Simulation summary

intermetallic LiRh3 (Imm2, orthorhombic) / PBEsol + Boltzmann transport (remark: the same calculation in r2SCAN missed its lab check) / phonon-limited resistivity at 373 K (along a) 9.86 μΩ cm / phonon-limited resistivity at 373 K (along b) 23.8 μΩ cm / phonon-limited resistivity at 373 K (along c) 15.7 μΩ cm / phonon-limited resistivity at 373 K (averaged over directions) 14.5 μΩ cm
YCoSi2 (yttrium cobalt silicide) (Cmcm, orthorhombic) / RPBE + Boltzmann transport (remark: the same calculation in r2SCAN missed its lab check) / phonon-limited resistivity at 373 K (along a) 29.4 μΩ cm / phonon-limited resistivity at 373 K (along b) 100 μΩ cm / phonon-limited resistivity at 373 K (along c) 22.2 μΩ cm / phonon-limited resistivity at 373 K (averaged over directions) 33.7 μΩ cm
intermetallic LiIr3 (Imm2, orthorhombic) / r2SCAN + Boltzmann transport (remark: this method missed its lab check) / phonon-limited resistivity at 373 K (along a) 11.7 μΩ cm / phonon-limited resistivity at 373 K (along b) 29.5 μΩ cm / phonon-limited resistivity at 373 K (along c) 21.8 μΩ cm / phonon-limited resistivity at 373 K (averaged over directions) 18.1 μΩ cm